According to r²SCAN, a Sr-on-Hf substitution (Sr$_\text{Hf}$) in m-hafnia (remark: this charge state isn't settled) has a nearest-neighbour Sr–O distance, charge state +2 of 2.30 Å and a Sr off-site displacement, q = +2 of 0.77 Å.
According to r2SCAN on r2SCAN+rVV10 geometries, the reaction Si-O + H2 → Si-H + H-O of one molecule with one Si-O bond in amorphous SiO2 of low density (at one 1.62 Å bond picked as typical, with the attacked Si bonded to 4 O, and the leaving O to 2 Si at an angle of 129° to the bond) (remark: barely checked against measurements; the glass is a bond-switching model; probably about 0.2 eV too low, to judge by coupled cluster on molecules) has an E(TS) − E(free molecule) − E(empty glass) of 2.63 eV and an activation barrier ΔE‡ referenced to the molecule's most stable precursor state at the bond of 2.65 eV.
According to HSE06 on r2SCAN geometries, an O atom (bonded to 3 Ga at 1.85 to 1.88 Å) in amorphous Ga-Zn oxide (Ga:Zn = 5:1) (defect-free, quenched sample 6) (remark: such values missed their lab check; a learned potential made the glass) has a nuclear quadrupole coupling constant C_Q of ¹⁷O of 6.00 MHz.
At the DD-PBE0 on HSE06 geometries level, Mg on Al's site next to N on O's site in alpha-Al2O3 (R-3c) (charge +1, spin 1/2, about C1 symmetry, nucleus: O with 4 Al at 1.84 to 2.01 Å, 2.59 Å from the atom with the most spin) shows an isotropic hyperfine parameter a for ¹⁷O of -12.2 MHz, a ¹⁷O anisotropic hfi parameter (A∥ − a)/2 of -6.40 MHz, a ¹⁷O NQCC of 2.31 MHz and a ∫(ρ↑ − ρ↓) dV over the atom's Voronoi cell of 0.034 electrons.